{"compound": "porous organosilicate glass (SiCOH) with two methyl groups to three Si (modelled as Si27C18O45H54)", "system": "reaction Si-O + H2 → Si-H + H-O of one molecule with one Si-O bond, at one 1.62 Å bond picked as typical, with the attacked Si bonded to 3 O and 1 C, and the leaving O to 2 Si at an angle of 139° to the bond", "method": "transition-state theory on r2SCAN+rVV10", "remark": "not checked against measurements; the glass is a bond-switching model; no tunnelling or back reaction", "pre-exponential factor including the ZPE term at 900 °C (log10 of the value in s⁻¹)": 8.9}
{"compound": "bare Ru(0001)", "system": "surface Ru atom (bonded to H and 9 Ru, and to C of the adsorbate; level with the adsorbate-free surface's top heavy atom; one of 2 alike) beside reacted SiMe3(NHSiMe3) (split into C5H16NSi2 (on Ru) and CH3 (on Ru)), coverage 0.99 per nm²", "method": "RPBE ΔSCF on r2SCAN+rVV10 geometries", "remark": "its lab check passed, but had no case like this; other products may be lower", "Ru 3d5/2 XPS peak position on a Fermi-referenced binding-energy scale calibrated with one measured line [eV]": 279.79, "Ru 3d5/2 BE shift from the substrate signal [eV]": -0.21}